Calculated properties

* Mn<sub>2</sub>BaSb<sub>2</sub> [I4/mmm, #139]: HSEsol (remark: in its own antiferromagnetic order) net magnetic moment μ 0.00 μB/atom
* B2 RuZr: r²SCAN-L net magnetic moment μ 0.00 μB/atom
* AgTlSe<sub>2</sub> [P-31m, #162]: r²SCAN+D4 net magnetic moment μ 0.00 μB/atom
* Mo<sub>2</sub>Hf [Fd-3m, #227]: r²SCAN+D4 net magnetic moment μ 0.00 μB/atom